Crystal & Symmetry & System & Theory & Remark & Result & expt. \\
\hline
Ba16Zr3Ti12IrO48 & R3m & - & r2SCAN & - & bulk modulus K 135 GPa & - \\
UCoGe(101) & Pnma & - & r2SCAN & on (101), next to Co and U & E_ads(dissociated H2O, adjacent fragments, r2SCAN) -2.56 eV & - \\
Sr4Ca3Co4Sn(PO4)8 & P1 & carriers: holes & HSE06 with spin-orbit coupling where it matters, at 300 K & without spin-orbit coupling & density of states effective mass of holes calculated with the HSE06 hybrid functional 9.63 m₀ & - \\
B11 TiAg(001) & P4/nmm & - & r2SCAN & - & *H2O adsorption energy ΔE from r2SCAN -0.25 eV; *NH3 adsorption energy ΔE from r2SCAN -0.35 eV; r2SCAN adsorption energy difference (H2O minus NH3) 0.10 eV & - \\
cubic MnZrF6 & Fm-3m & - & r²SCAN+U & - & density 3.08 g/cm3; E_hull (compound itself excluded from the hull) 17 meV atom⁻¹ & density 3.177 g/cm³ (cubic, ordered ReO3 type, X-ray density) \\
CaIr2B2 & Fddd & - & r2SCAN & - & bulk modulus K 188 GPa & - \\
AuO & C2/m & - & r²SCAN+rVV10 & - & magnetic moment 0.00 Bohr magnetons per atom & - \\
SbTe2(01-13) & P-3m1 & - & r²SCAN+rVV10 & - & E_surf 0.25 J/m2 & - \\
fcc Pb(110) & - & - & r2SCAN & - & electron work function 3.78 eV & Pb (Fm-3m): work function 4.1 eV (approximate value, photoelectric) \\
MgPd2Au & Fm-3m & (311) surface & r2SCAN & - & E_surf 1.41 J/m2 & - \\
CaAl2S4 & P-3m1 & - & r²SCAN+rVV10 & - & bulk modulus K 41 GPa & - \\
InAsS4 & I-4 & - & r²SCAN+rVV10 & - & bulk modulus K 23 GPa & - \\